r2SCAN+rVV10 predicts that Mg₂SnBi in P1, no. 1 has an electrons per atom (filled shells, Bi 6p) of 4.5 and a band centre from the Fermi level (filled shells, Bi 6p) of -2.70 eV.
r2SCAN+rVV10 predicts that Ca3BiP in Pnma has an electron mass (along a) of 0.29 m_e, an electron mass (along c) of 0.37 m_e and an electron mass (along b) of 0.64 m_e.
DFT (r2SCAN) gives TiRuTe in F4̄3m, no. 216 a gap slope with pressure of 0.6 meV/GPa, a calculated gap slope with log volume of -0.10 eV, a calculated least direct gap slope with log volume of -7.87 eV and a hydrostatic bulk modulus of 158 GPa.
DFT (r2SCAN) gives YNiZnGe₂ in I4̄m2, no. 119 a nearest neighbours (Ni–Ge) of 2.43 Å, a nearest neighbours (Zn–Ge) of 2.43 Å and a nearest neighbours (Y–Ge) of 3.09 Å.
DFT (r2SCAN) predicts that BaMg₂IrIn in P4/mmm, no. 123 has an electrons per atom (filled shells, In 5p) of 2.9 and a band centre from the Fermi level (filled shells, In 5p) of -2.20 eV.
DFT (r2SCAN) gives Pd3Au4In in Immm a formation energy of -0.3 eV/atom.
r2SCAN with spin–orbit coupling predicts that CaBiF₅ in P2₁/c, no. 14 has a valence spin splitting of 0.00 meV, a valence spin splitting coefficient α of 0.00 eV Å, a conduction spin splitting of 0.00 meV and a conduction spin splitting coefficient α of 0.00 eV Å.
DFT (r2SCAN) gives Cu2SnF8 in C2/m an electron mass (along b) of 1.5 m_e, an electron mass (along c) of 4.9 m_e and an electron mass (normal to the bc plane) of 45 m_e.
DFT (r2SCAN) predicts that Yb2WO6 in P2/c has an elastic constant (C44) of 85.3 GPa, an elastic constant (C55) of 95.9 GPa, an elastic constant (C66) of 61.4 GPa, an elastic constant (C15) of -9.1 GPa, an elastic constant (C25) of -7.6 GPa and an elastic constant (C35) of -26.2 GPa.
DFT (r2SCAN) predicts that V₄Ga₂CN in P3̄m1, no. 164 has a reflectance (450 nm) of 49 %, a reflectance (550 nm) of 53 %, a reflectance (633 nm) of 49 % and a reflectance (650 nm) of 49 %.
r2SCAN+U+rVV10 predicts that Na₂TlMnI₆ in R3, no. 146 has a volume of 37 Å³/atom.
DFT (r2SCAN) gives AgZn4Ga in C2/c a nearest neighbours (Zn–Zn) of 2.61 Å, a nearest neighbours (Zn–Ga) of 2.63 Å and a nearest neighbours (Ag–Zn) of 2.69 Å.